Computed values

Task: estimate the r2SCAN result for ZnPt₂Sc(211) surface [No. 225].
Answer: vacuum work function 4.02 eV

Q: What does r2SCAN give for Sn₂Ge(101) surface [No. 12]?
A: The vacuum work function is 4.22 eV.

Task: estimate the r2SCAN result for the (100) surface of CaC2 [P42/mnm].
Answer: vacuum work function 2.87 eV

Task: estimate the r2SCAN result for MoWB(102) surface [No. 127].
Answer: vacuum work function 4.22 eV

Task: estimate the r2SCAN result for RuFe(210) surface [No. 221].
Answer: vacuum work function 4.28 eV

Q: What does r2SCAN give for Os₂MnO₆(021) surface [No. 12]?
A: The vacuum work function is 5.86 eV.

Task: estimate the PBEsol result for the (001) surface of LuCr2Ga4 [I4/mmm].
Answer: vacuum work function 4.04 eV

Q: What does r2SCAN give for the (211) surface of CaNi4Ga2 [P42/mnm] (no spin)?
A: The vacuum work function is 3.81 eV.

Q: What does r2SCAN give for Ni₃ScH(101̄3) surface [No. 194] (treated as non-magnetic)?
A: The vacuum work function is 3.98 eV.

Task: estimate the PBEsol result for Ni₄Co₃B₃(101̄0) surface [No. 186].
Answer: vacuum work function 4.93 eV

Q: What does r2SCAN+rVV10 give for the (101) surface of Cr4Pd [I4/mmm]?
A: The vacuum work function is 3.88 eV.

Q: What does r2SCAN give for NiCo₄Mn₄(011̄1) surface [No. 164]?
A: The vacuum work function is 3.57 eV.